a mean-field microkinetic model on RPBE//rev-vdW-DF2 (worse than guessing on published processes) run on thermal Ni(EtCp)2/HCHO ALD of Ni on Ni(111), doses: 10 Pa for 2 s then 100 Pa for 10 s, with 5 s purges (remark: this model missed its lab check; the model has no sink for the precursor's carbon, so any that stays limits growth; no growth of Ni, with solid C favoured; that may be false, as this functional puts deposition too far uphill) finished: net growth per cycle (GPC) of Ni at 100 °C = 0.00 atoms/nm²
a mean-field microkinetic model on rev-vdW-DF2 (worse than guessing on published processes) run on NiCp2/SiH3CH3 thermal ALD process for NiSi2 on Si-terminated NiSi2(111), doses: 10 Pa for 2 s then 100 Pa for 10 s, with 5 s purges (remark: this model missed its lab check; growth from the precursor alone may be false; the model has no sink for the precursor's carbon, so any that stays limits growth; saturation is unsure, as dense layers rebuild the surface; no growth of NiSi2; that may be false, as this functional puts deposition too far uphill) finished: net growth per cycle (GPC) of Ni at 100 °C = 0.0065 atoms/nm², net growth per cycle (GPC) of Si at 100 °C = 0.0063 atoms/nm²
a mean-field microkinetic model on rev-vdW-DF2 (worse than guessing on published processes) run on thermal ALD of NiSi on Ni/Si-terminated NiSi(010) (axes b < a < c) from NiCp2, then SiH3Cl, doses: 10 Pa for 2 s then 100 Pa for 10 s, with 5 s purges (remark: this model missed its lab check; growth from the precursor alone may be false; the model has no sink for the precursor's carbon, so any that stays limits growth; some by-products' volatility is assumed; no growth of NiSi, with solid SiC favoured; that may be false, as this functional puts deposition too far uphill; a gap in growth may be false, as a full layer can jam in the model) finished: net growth per cycle (GPC) of Ni at 200 °C = 0.00 atoms/nm², net growth per cycle (GPC) of Si at 200 °C = 0.00 atoms/nm², net growth per cycle (GPC) of Ni at 300 °C = 0.00 atoms/nm², net growth per cycle (GPC) of Si at 300 °C = 0.00 atoms/nm²
a mean-field microkinetic model on rev-vdW-DF2 (worse than guessing on published processes) run on Ni-terminated Ni2Si(100) surface (δ phase, cell edges b < a < c) dosed with Ni(PF3)4 and then SiH4 during thermal ALD of Ni2Si, doses: 10 Pa for 2 s then 100 Pa for 10 s, with 5 s purges (remark: this model missed its lab check; growth from the precursor alone may be false; saturation is unsure, as dense layers rebuild the surface; unlimited, CVD-like growth from an endless supply of gas, off the film's composition; not yet steady) finished: net growth per cycle (GPC) of Ni at 100 °C = 0.71 atoms/nm², net growth per cycle (GPC) of Si at 100 °C = 1.4 atoms/nm², net growth per cycle (GPC) of Ni at 200 °C = 0.49 atoms/nm², net growth per cycle (GPC) of Si at 200 °C = 0.97 atoms/nm², net growth per cycle (GPC) of Ni at 300 °C = 0.48 atoms/nm², net growth per cycle (GPC) of Si at 300 °C = 0.96 atoms/nm²